DFT results

- 4H-SiC [#186], Ru(i) diffusion, path: the lowest for long-range travel within one plane, charge 0: PBEsol (remark: a rival form or path lies close; not checked against measurements) migration volume (positive if pressure raises the barrier) 4.1 Å³, slope of the migration barrier with tensile biaxial strain in the (001) plane -265 meV/%, slope of the migration barrier with tensile strain under uniaxial stress along [100] (minimum over orientations) -181 meV/%, slope of the migration barrier with tensile strain under uniaxial stress along [100] (maximum over orientations) 27 meV/%
- C [Fd-3m], Mg migration by the interstitial mechanism, path: the lowest for long-range travel, charge +2: PBEsol (remark: the same calculation in r2SCAN missed its lab check) migration volume (positive if pressure raises the barrier) 1.3 Å³, slope of the migration barrier with tensile biaxial strain in the (001) plane -64 meV/%, slope of the migration barrier with tensile strain under uniaxial stress along [110] (minimum over orientations) -169 meV/%, slope of the migration barrier with tensile strain under uniaxial stress along [110] (maximum over orientations) 105 meV/%